First-principles data

1. β-Si3N4 (space group P6_3/m, #176), vacancy–C defect pair (V_N–C_N), 3-fold Si-coordinated N site (mean distance 1.73 Å) and 3-fold Si-coordinated N site (mean distance 1.74 Å), total magnetic moment 0 μB for q = +2 and 1 μB for q = +1, metastable configuration for q = +1: HISS (remark: one charge is never the lowest (negative U); this method missed its lab check) (+/2+) charge transition level above the VBM 2.05 eV, (+/2+) charge transition level below the CBM 4.57 eV
2. GaP, P antisite on the Ga site (P_Ga), μ_tot(q = +1) = 1 μB, μ_tot(q = 0) = 0 μB: HISS (remark: this method missed its lab check) (0/+) charge transition level above the VBM 1.48 eV, (0/+) charge transition level below the CBM 1.06 eV
3. interstitial Pt in amorphous Si2N2O, mean over the most stable site of each cell: PBEsol on r2SCAN geometries (remark: not checked against measurements; a learned potential made the glass; the guest binds to a flaw of the glass in some cells) (0/+) charge transition level above the VBM 0.00 eV, (−/0) charge transition level above the VBM 2.65 eV
4. HfO2 (space group Pca2_1, #29), Mg–F defect pair (Mg_Hf–F_O), lowest-energy configuration for each charge state: HSE06 (remark: not checked against measurements) (3−/−) charge transition level above the VBM 5.79 eV, pressure coefficient of ε(-1/-3) − EV 18 meV/GPa, d[EC − ε(-1/-3)]/dP -9 meV/GPa